1. clean amorphous Al2O3, reaction O-[C4H12NSi]* + HfCl4 → O-HfCl3* + [C4H12NSi]Cl* at a full inhibitor layer of (dimethylamino)trimethylsilane (bound by SiMe3(NMe2) → SiC4H12N* + CH3*; 0.9 per nm²), 1.11 nm² supercell, gas pressure 10 Pa: transition-state theory on rev-vdW-DF2//r2SCAN+rVV10 (remark: not checked against measurements; from a constrained structure, not a true saddle; one patch of a glass that a learned potential made; with estimated vibrations) lg(k/s⁻¹) for the reaction starting from the adsorbed state, 250 °C -10.1
2. dissociation of adsorbed (CH3)3CNH2 into adsorbed CH3C(CH2)(CH3)NH2 and H on Ru(0001) at an EtCp precoverage of 1.9 nm⁻², lateral cell area: 1.59 nm²: rev-vdW-DF2 (remark: this method missed its lab check on clean surfaces' barriers) activation barrier relative to the adsorbed reactant 0.71 eV
3. near-interfacial N-on-O defect (H added) in Al2O3 (amorphous) on In2O3(001) (bixbyite), depth into In2O3 (bixbyite) from interface 1: 0.1 Å: DFT-HSE06 (remark: one site in one model; includes a wider rearrangement of the stack; not checked against measurements) binding energy relative to an isolated H atom with the Fermi level at midgap of bixbyite In2O3 (positive = bound) 4.11 eV
4. amorphous In-Ga oxide (In:Ga = 1:5), Ga atom (bonded to 4 O at 1.83 to 1.89 Å) (the highest in coupling of 3 such), defect-free, quenched sample 1: HSE06 on r2SCAN geometries (remark: such values missed their lab check; a learned potential made the glass) nuclear quadrupole coupling constant C_Q of ⁷¹Ga 18.2 MHz
5. interface between SiO2 and Si(001), Si dangling bond (backed by three Si, a model of the Pb1 centre) with added S near the interface, Si side of interface 2, d = 0.7 Å: DFT-r2SCAN (remark: one site in one model; the site was built around H, so may be tight; a lower structure may be missing; the passivant also bonds to other atoms; not checked against measurements) dissociation energy for release of a free S atom, defect charge q = +1 in both initial and final states 3.85 eV, dissociation energy for release of a free S atom, defect charge q = 0 in both initial and final states 3.46 eV, E_bind (isolated S atom reference, E_F = E_VBM(Si), > 0 if bound) 3.47 eV
6. ZnO (space group P63mc), I1 stacking fault on (0001), under 2% tensile biaxial strain in the plane, repeated every 48 Å: DFT-r2SCAN (remark: not checked against measurements) calculated BGN 0.041 eV, valence band maximum relative to that of the perfect crystal 0.025 eV, E_CBM − E_CBM(perfect crystal) -0.016 eV
7. bare (110) face of RuAl, surface Ru atom (bonded to 2 H, 6 Al and 4 Ru; 0.1 Å above the adsorbate-free surface's top heavy atom) beside reacted CoCp2 (split into C10H8Co (on Ru) and 2 × H (on Ru)), coverage 1.00 × 10¹⁴ cm⁻²: RPBE ΔSCF on r2SCAN+rVV10 geometries (remark: its lab check passed, but had no case like this; other products may be lower) binding energy offset of the ruthenium 3d5/2 photoemission peak from the substrate's own peak 0.17 eV
8. second transition state in the aqueous cleavage of the W-O bond of WO2(OH)-OWO2OH (a cluster model of WO3) by HF2⁻ with NH4⁺, 3 further explicit waters, etchant at 1 mol/L, its parts already together, a path on which the metal first binds the new group; at this point: W-F forms and H transfer: ωB97M-V/SMD//B3LYP-D4 Wiberg bond order between the central W and the leaving O 0.76, q_IAO(central W) 2.15 e, intrinsic atomic orbital (IAO) charge of the departing oxygen -0.84 e
9. wurtzite-phase Zn0.67Mg0.33O in which sulfur occupies 2.08% of the anion positions, cell and ions relaxed to zero stress, one Zn32Mg16O47S SQS cell, single ferroelectric domain: DFT (LDA) (remark: not checked against measurements) e33 1.46 C/m², e31 -0.66 C/m², e15 -0.49 C/m², e31,eff of a substrate-clamped thin film -1.47 C/m²
10. 4H-SiC (space group P63mc), point defect Ru_i, 4H polytype, charge -2, atom: Si with 4 C at 1.87 to 2.00 Å and 1 Ru at 2.28 Å, 2.3 Å from the defect: DFT-r2SCAN ground-state Bader charge of Si 2.63 e, Δq_Bader(Si) relative to the pristine bulk -0.10 e
11. two-atom system of uncharged Pd and Tl in free space, lowest state found, referenced to the free atoms: scalar-relativistic CCSD(T) (remark: not checked against measurements; lacks spin-orbit coupling, which matters here) two-body interaction energy at 1.1 Å separation 201.0 eV, two-body interaction energy at 1.2 Å separation 131.3 eV, two-body interaction energy at 1.3 Å separation 86.41 eV, two-body interaction energy at 1.4 Å separation 56.27 eV, two-body interaction energy at 1.5 Å separation 35.68 eV, two-body interaction energy at 1.6 Å separation 22.15 eV
12. InAs (F-43m) at a substitutional Si doping level of 5.6×10²⁰ cm⁻³ (In-site dopant fraction x = 3.12%), regular array of uncharged dopant atoms, r2SCAN+rVV10-optimized cell of the undoped host, spin-orbit effects omitted: DFT-r2SCAN (remark: not checked against measurements; the sampled k-points may miss some valleys) ε_F − ε_c for the undoped host with a jellium background at matched electron concentration 1.312 eV
13. orthorhombic In2PdCa (space group Cmcm), r²SCAN geometry, a < c < b setting: r2SCAN + SOC + Boltzmann transport with a constant mean free path (remark: not checked against measurements) transverse ordinary magnetoresistance Δρ/ρ_0 (three-axis mean, B × mean free path = 100 T·nm) 3.4 %, transverse ordinary magnetoresistance Δρ/ρ_0 (three-axis mean, B × mean free path = 1000 T·nm) 78 %, longitudinal orbital MR ratio [ρ(B) − ρ(0)]/ρ(0) at Bℓ = 100 T nm, three-axis mean 0.91 %, longitudinal orbital MR ratio [ρ(B) − ρ(0)]/ρ(0) at Bℓ = 1000 T nm, three-axis mean 17 %
14. aqueous [Sr(NH3)(OH)(H2O)5]⁺, pentagonal bipyramidal, singlet: ωB97M-V/SMD//B3LYP-D4 with no outer waters Wiberg bond order between strontium and the ammonia nitrogen 0.07, Wiberg bond order of the Sr–hydroxide bond 0.10, Sr–OH2 Wiberg bond index 0.05
15. SiOCH model surface of methylated a-SiO2 (2.8 Si-CH3/nm², 1.4 OH/nm²), 1,3-diisopropylimidazol-2-ylidene adsorbed, 1.45 nm² supercell, gas pressure 10 Pa: transition-state theory on optB88-vdW//r2SCAN+rVV10 (remark: not checked against measurements; one patch of a glass that a learned potential made; the slab may have a lower form) log10 of the equilibrium fractional coverage of the molecular (non-dissociated) precursor state at 250 °C, ignoring its reactions -4.8
16. gas-phase reaction MoCl5 + Si(OSiH3)3 → MoCl4 + SiCl(OSiH3)3, second reactant: a molecular model of an E′ centre, which is a threefold Si with an unpaired electron; surface modeled: silica: CCSD(T)//ωB97X-D3(BJ) (remark: not checked against measurements) heat of reaction ΔH at 298 K -322.4 kJ mol⁻¹
17. β-Si3N4 (space group P63/m), Si on N's site, on the N site with 3 Si neighbours at a mean 1.73 Å, net spin 1 μB at charge 0 and 0 μB at charge -1, in a metastable form at charge -1: HISS (remark: one charge is never the lowest (negative U)) ΔQ (0/-1) 0.92 amu^½ Å, maximum atomic displacement between charge states 0 and -1 0.13 Å
18. sinoite (Si2N2O), F_O-H_i complex, charge -1, spin 1/2, about Cs symmetry, nucleus: N with 3 Si at 1.71 to 1.79 Å, 1.79 Å from the atom with the most spin, mean of 2 alike: DFT-HSE06 (remark: this charge is never the stable one) l = 1 component of the spin population in the atom's PAW sphere 0.019 electrons
19. [RuF(H2O)5]⁺ dissolved in water, octahedral structure, 2S + 1 = 1: ωB97M-V/SMD//B3LYP-D4 with no outer waters HOMO energy level (E_HOMO) -7.828 eV, lowest virtual orbital energy ε_L (possibly a diffuse state) 0.447 eV, solvation energy from a continuum solvent model -354.7 kJ mol⁻¹, dipole moment (origin at the center of mass) 7.38 D
20. dissociative attachment (e + Ta(NH2) → NH2⁻ + Ta, gas phase): ωB97M-V//ωB97X-D3(BJ) (remark: not checked against measurements; an atom's spin-orbit lowering may be too small) thermodynamic threshold (T = 0 K) 3.18 eV
21. low-density amorphous InGaZnO4 (4.75 g/cm³), O atom (bonded to 2 In, 1 Ga and 1 Zn; 3.10 Å from the defect) at an O vacancy holding one H (charge -1; as H on metal; the missing O was bonded to 1 In, 1 Ga and 2 Zn; nearest metals Zn at 1.7 Å, Ga at 2.0 Å, Zn at 2.3 Å, In at 2.5 Å and Zn at 3.2 Å): LAK on r2SCAN geometries (remark: such values missed their lab check; a learned potential made the glass; it may ionize in a larger cell; metals trap two of the electrons, and in HSE06 such forms are almost never as stable as charge +1) nuclear quadrupole coupling constant C_Q of ¹⁷O -2.45 MHz
22. baddeleyite (ZrO2), point defect Co_i: DFT-r2SCAN (remark: this charge state isn't settled) d_min(Co–O), q = +1 1.99 Å
23. orthorhombic PdTiSi (space group Pnma), DFT-r2SCAN optimised structure, b_0 < a_0 < c_0: r2SCAN + SOC mean Fermi velocity v_F 2.34 ×10⁵ m/s
24. gaseous FeCl2⁺, sextet, cation of: iron dichloride: ωB97X-D3(BJ) zero-point vibrational energy (ZPVE) 0.069 eV
25. 3R-MoS2 (space group R3m), point defect Ti_i: r2SCAN+rVV10 (remark: the spin is unsure; a lower state may be missing) unpaired electron count at charge +2 2, on-site magnetic moment of Ti in the +2 charge state, integrated over the PAW sphere 1.30 μB
26. an isolated pair of neutral Li and Re atoms, lowest electronic state found, relative to the separate atoms: scalar-relativistic PBE0 (remark: not checked against measurements; lacks spin-orbit coupling, which matters here) two-body interaction energy at 2.2 Å separation -0.388 eV
27. H-terminated Si(110) (apart from the reaction site), band of the bend of SiH bonded to three Si (2 modes per cell) at the reacting site before the step SiH2Cl* → SiH* + HCl(g) (at two bonded surface atoms (Ge-SiH2Cl and Ge-H)), A_cell = 1.3 nm²: rev-vdW-DF2 (remark: not checked against measurements) integrated IR absorption intensity per cell, polarised along the surface normal 1.4 km/mol
28. zircon (ZrSiO4), V_Zr-H_i complex, lowest-energy configuration for each charge state: DFT-HSE06 (remark: not checked against measurements) defect relaxation volume in charge state -3 at E_F = E_VBM 9.9 Å^3, defect relaxation volume in charge state -3 at E_F = E_CBM -3.3 Å^3, linear strain dependence of the formation energy under in-plane biaxial tension on (001), defect charge -3, Fermi level pinned at the valence band edge -104 meV/%, lowest slope of formation energy vs. tensile strain among defect orientations, uniaxial stress along [100], charge -3, Fermi level at the valence band maximum -58 meV/%, upper limit over orientations of the formation energy vs. tensile strain slope, uniaxial stress along [100], charge -3, Fermi energy at the valence band edge -42 meV/%
29. Bi2Te3-type In2Te3 (space group R-3m): DFT-r2SCAN (remark: without dispersion, so weakly bound layers or chains may lie too far apart) lattice parameter a (hexagonal setting) 4.286 Å, lattice parameter c (hexagonal setting) 30.193 Å
30. AlN(0001), with NH2 on three in four of the top Al atoms and NH3 on the rest, surface N atom (bonded to 3 H and Al; donating an H bond to Br, donating 2 H bonds to N; 0.1 Å below the adsorbate-free surface's top heavy atom) beside reacted HBr (split into Br (with no bond to the surface) and H (on N)), coverage 1.00 per nm²: r2SCAN+rVV10 (remark: the slab has an unscreened polarization field; other products may be lower) shortest N–H bond length 1.02 Å, d_max(N–H) 1.05 Å, interatomic distance between bonded N and Al atoms 1.92 Å, shortest donated H···N hydrogen-bond length 1.80 Å, H-to-acceptor separation in the H bond donated to bromine 2.17 Å
31. breaking of the germanium–germanium bond in Ge(GeH3)(SiH3)(OH)-GeH3 (a molecular model of SiGe) by the HF2⁻ ion in water, direct mechanism with no adduct intermediate, 3 additional explicit waters, etchant concentration 1 mol/L: ωB97M-V/SMD//B3LYP-D4 (remark: this method missed its lab check; the change with temperature is unreliable; ωB97M-V's barriers for Ge and SiGe are far above those from measured etch rates) activation free energy at 80 °C (largest rise from the reactants or any earlier minimum) 147.9 kJ mol⁻¹, log10 of the Eyring rate constant per bond (s⁻¹) at 80 °C and 1 M etchant -9.0
32. gaseous hexamethyldisilazane (SiMe3(NHSiMe3)), N atom (bonded to H and 2 Si), isolated gas-phase molecule: r2SCAN on r2SCAN+rVV10 geometries ground-state Bader charge of N -1.98 e, Bader charge of N with the core hole (hole charge included) -1.55 e